Calculated properties

orthorhombic CoFe₅Zn₂ in #55 was studied in PBEsol, where its volume equals 11.5 Å³/atom.